DFT results

ordered Cd0.2Hg0.8Se (I-4m2, No. 119) / PBE / unit-cell edge length a: 4.430 angstrom / cell parameter along the c axis: 31.17 angstrom / theoretical density: 7.111 g/cm^3 / ⟨d_NN⟩: 2.706 angstrom / min. internuclear distance: 2.691 angstrom